{"formula": "arsenic-doped ZnTe with a dopant concentration of 10^19.95 cm⁻³, grown at 1000 °C and anion share 0.22", "xc": "HSE (33% exact exchange) defect energies in mass action", "log₁₀ of the free-hole density n_h in cm⁻³": 19.86, "log10 of the compensating charge concentration in cm⁻³": 19.02, "chemical potential excess over saturation [eV]": 0.0589}
{"formula": "zinc-doped GaAs with a dopant concentration of 10^19.39 cm⁻³, grown at 900 °C and anion share 1", "xc": "VASP (PBEsol with hybrid band edges)", "log₁₀ of the free-hole density n_h in cm⁻³": 19.29, "log10 of the compensating charge concentration in cm⁻³": 18.71, "log10 dopant solubility [cm^-3]": 20.17, "chemical potential excess over saturation [eV]": -0.352}